Task: estimate the TPSS result for Pb6S2TeSe3 (Amm2) (remark: doubtful: it includes the strain energy of another functional's geometry).
Answer: E_mix (ref. Pb₃SSe₂ and Pb₃STe₂, both I4/mmm) 14.97 meV atom⁻¹

Task: estimate the mBEEF result for tetragonal Ni₃Nb₂Mg (#123).
Answer: V/N 13.7 Å^3/atom

Q: What does DFT-PBEsol give for tetragonal SnGeAs₂ (#122) (remark: doubtful: the cell is unstable against strain in DFT)?
A: The C11 is 101.7 GPa, the C12 is 65.32 GPa, the C13 is 33.53 GPa, the C33 is 26.87 GPa and the C44 is 11.90 GPa.

Task: estimate the r2SCAN+rVV10 result for trigonal Mo₅S₂Se₆Te₂ (#156).
Answer: V/N 21.0 Å^3/atom

Q: What does hybrid DFT (HSE06) give for rhombohedral CuGePTe (#160)?
A: The wavenumber of the lowest-lying optical phonon at the Brillouin zone centre (negative if imaginary) is 52.52 cm^-1.

Task: estimate the DFT-PBEsol result for triclinic PbIn₂I₅Cl (#1).
Answer: ΔEf -0.75 eV/atom

Q: What does HSEsol give for orthorhombic AlB₂N₃ (#44) ([010] axis strained uniaxially by -1%)?
A: The theoretical Eg^dir is 4.718 eV.

Task: estimate the hybrid DFT (HSE06) result for tetragonal BNbO₄ (#82).
Answer: wavenumber of the lowest-lying optical phonon at the Brillouin zone centre (negative if imaginary) 32.33 cm^-1